DFT results

DFT-r2SCAN predicts that Pb incorporated on the Ga sublattice (PbGa) (site 2 of 2) in ordered Ga0.75Al0.25Sb (Amm2, orthorhombic) (16.7% Pb-doped) has a lattice constant a of 4.416 Å, a b-axis lattice constant of 8.857 Å, a unit-cell edge length c of 12.50 Å, a ⟨dNN⟩ (dopant site, 4-fold coordination) of 2.901 Å and an atomic volume change ΔΩ/Ω0 of 5.259 %. r2SCAN+D3(BJ) predicts that Hf substituting for Ga (site 1 of 2) in GaSe (P-6m2) (1 in 16) has a lattice constant a of 3.781 Å, a unit-cell edge length c of 16.07 Å, a ⟨dNN⟩ (dopant site, 4-fold coordination) of 2.556 Å and an atomic volume change ΔΩ/Ω0 of 1.333 %. DFT-r2SCAN gives Sn incorporated on the In sublattice (SnIn) (site 3 of 5) in In5Ga3P4As4 (P3m1, trigonal) (1-in-15 replacement) a lattice constant a of 4.139 Å, a unit-cell edge length c of 27.09 Å and a ⟨dNN⟩ (dopant site, 4-fold coordination) of 2.591 Å. DFT-r2SCAN gives Al incorporated on the Ga sublattice (AlGa) (site 4 of 4) in HgGa4Sb4Se (R3m, rhombohedral) (1-in-16 replacement) a lattice constant a of 4.344 Å, a unit-cell edge length c of 53.21 Å, a ⟨dNN⟩ (dopant site, 4-fold coordination) of 2.668 Å and an atomic volume change ΔΩ/Ω0 of 0.134 %.